First-principles data

compound & space group & system & method & remark & result \\
\hline
amorphous SiOCN containing 11 atomic percent hydrogen (modeled as Si₄₀O₄₀N₁₈C₁₀H₁₄) & - & reaction Si-N + HF → Si-F + H-N of one molecule with one Si-N bond, one site selected as typical, initial bond length 1.72 Å, attacked Si linked to 2 O and 2 N, leaving-group N to 3 Si at 122° and 127° to the bond being broken & r2SCAN+rVV10 & this method missed its lab check on reaction energies; the glass is a bond-switching model; the attacked bond doesn't fully break & free energy of reaction (each gas at 1 bar, 25 °C) 0.92 eV; free energy of reaction (each gas at 1 bar, 400 °C) 1.52 eV; free energy of reaction (each gas at 1 bar, 900 °C) 2.30 eV \\
polar Pca2₁ Hf₀.₅Zr₀.₅O₂ containing Zn on 3.12% of cation sites together with compensating O-site vacancies on 1.56% of O sites & - & ε_biax = 0%, (001) film, one Zr₁₆Hf₁₅ZnO₆₃ SQS, monodomain, axes: 1 long, 3 along P (P = 0 in fluorite) & r2SCAN+rVV10 & not checked against measurements & piezoelectric constant d33,f of a clamped film (along its normal) -3.62 pm/V \\
wurtzite AlN & P63mc & Ru on Al's site, net spin 0 μB at charge +1 and 1 μB at charge 0 & hybrid DFT (HSE06) & such values missed their lab check & relaxation energy (charge +1, from the geometry of charge 0) 0.78 eV; Huang Rhys factor (charge +1, from the geometry of charge 0) 12; effective phonon energy (charge +1, along the +1/0 configuration coordinate) 54 meV; relaxation energy (charge 0, from the geometry of charge +1) 0.78 eV; Huang Rhys factor (charge 0, from the geometry of charge +1) 13; effective phonon energy (charge 0, along the +1/0 configuration coordinate) 53 meV \\
slab model of the orthorhombic Pca21 ZrO₂ (011) surface (free-standing, 8 cation layers) & - & polar axis along c, 1×2 cell, F⁻ adsorption on the positive face and F-for-O substitution on the negative face, 3 of each per 76 Å² cell & r2SCAN+rVV10 & not checked against measurements; it may have no barrier to the lower form; only metastable; the k-mesh can miss a band edge & electron affinity (from the bulk band edge, polarization's positive face) 3.08 eV; electron affinity (from the bulk band edge, polarization's negative face) 2.65 eV \\
relaxed-Si₀.₇₅Ge₀.₂₅(001)/SiO₂ heterostructure & - & Ge atom (bonded to 1 H at 1.52 Å, 2 Si at 2.35 to 2.41 Å and 1 Ge at 2.42 Å; 1.4 Å into the Si0.75Ge0.25 from the interface) in a stack & r2SCAN ΔSCF on HSE06 geometries & atoms' shifts narrowly missed their lab check; one small model of the interface; the alloy is an ordered stand-in & core-level Ge 2p binding-energy shift (relative to the mean line inside the Si0.75Ge0.25) -0.16 eV \\
low-density amorphous InGaZnO₄ (4.75 g/cm³) & - & In atom (neighbours O at 2.06, 2.10, 2.13, 2.18 and 2.23 Å; H at 2.30 Å; nearest metal Ga at 2.90 Å; 2.3 Å from the defect) at interstitial H (charge 0; as H on metal; nearest metals In at 2.3 Å, In at 2.5 Å, In at 2.6 Å, Ga at 2.7 Å and In at 2.8 Å) & HSE06 on r2SCAN geometries & a learned potential made the glass; the structure isn't a minimum in HSE06; this method's Ga and In couplings were 30 to 70% too small in two measured radicals; the isotropic part lacks core polarization; this form is never the stable one in HSE06 & isotropic ¹¹⁵In hyperfine coupling -199 MHz; principal ¹¹⁵In hyperfine value (smallest in size) -184 MHz; principal ¹¹⁵In hyperfine value (middle in size) -205 MHz; principal ¹¹⁵In hyperfine value (largest in size) -208 MHz \\
4H-SiC & P6₃mc & complex of substitutional F on the C site and substitutional B on the Si site, 4H polytype, charge 0, on the C site with 4 Si at 1.89 Å and the Si site with 4 C at 1.89 to 1.90 Å, atom: B with 3 C at 1.64 to 1.66 Å, part of the defect & r2SCAN ΔSCF & such values missed their lab check, which had only other elements & core-level B 1s binding-energy shift (relative to B on Si's site at charge -1) 0.98 eV; initial-state part of the B 1s shift (relative to B on Si's site at charge -1) 1.01 eV; final-state (screening) part of the B 1s shift (relative to B on Si's site at charge -1) -0.03 eV \\
amorphous Al2O3 with 7.2 OH per nm² & - & Cl atom (in Cl2HSi; bonded to Si; one of 2 alike) of reacted SiHCl3 (split into Cl2H2OSi (with OH from the slab, with no bond to the surface) and Cl (on Al)), coverage 0.90 per nm² & PBEsol ΔSCF on r2SCAN+rVV10 geometries & its lab check passed, but had no case like this; one small patch, and a learned potential made the glass; the surface is metastable, as it has a lower form; other products may be lower & core-level Cl 2p3/2 binding energy (from the vacuum level of the adsorbate-free surface, calibrated to one measured line) 205.12 eV \\
beta-WB & Cmcm & r2SCAN structure, axes c < a < b & r2SCAN + Boltzmann transport with a constant relaxation time & this method missed its lab check on Hall coefficients for a constant mean free path & ordinary weak-field Hall coefficient at 295 K (negative if electron-like) (field along a) -0.834 ×10⁻¹⁰ m³/C; ordinary weak-field Hall coefficient at 295 K (negative if electron-like) (field along b) -0.902 ×10⁻¹⁰ m³/C; ordinary weak-field Hall coefficient at 295 K (negative if electron-like) (field along c) -2.04 ×10⁻¹⁰ m³/C; ordinary weak-field Hall coefficient at 295 K (negative if electron-like) (averaged over directions) -1.26 ×10⁻¹⁰ m³/C \\
pristine (100) surface of TiN & - & reaction Mo(NtBu)2(NMe2)2 → Mo(NtBu)2(NMe2)* + NMe2* (Mo(NtBu)2(NMe2)2 = bis(tert-butylimido)bis(dimethylamido)molybdenum) at a full inhibitor layer of pyridine (bound by pyridine → C5H4N* + ½ H2; 4.5 per nm²), less one molecule per cell,, 1.78 nm² periodic slab model & r2SCAN+rVV10 & not checked against measurements; from a constrained structure, not a true saddle & transition-state energy (relative to the separated reactants) 0.56 eV; activation barrier (from the adsorbed state) 1.30 eV; shift of the transition-state energy by the inhibitor (inhibited less uninhibited surface, each at its best site) 3.59 eV \\
HCl adsorbed on amorphous Ta2O5 with 4.7 OH per nm² & - & coverage 0.79 per nm², intact & rev-vdW-DF2//r2SCAN+rVV10 & not checked against measurements; one small patch, and a learned potential made the glass; the surface is metastable, as it has a lower form; at best metastable, as a reacted form is lower in r2SCAN+rVV10 & adsorption energy (negative if bound) -0.44 eV \\
CdTe & F4̄3m & O on Te's site at the perfect screw dislocation, Burgers vector 1/2⟨110⟩, line along ⟨110⟩, core structure: shuffle set, in the middle of a six-membered ring, one defect per 18.5 Å of line & dielectric-dependent r2SCAN hybrid on r2SCAN geometries & the same calculation in r2SCAN missed its lab check in Si & binding energy to the dislocation (positive if they attract, charge 0) 0.71 eV \\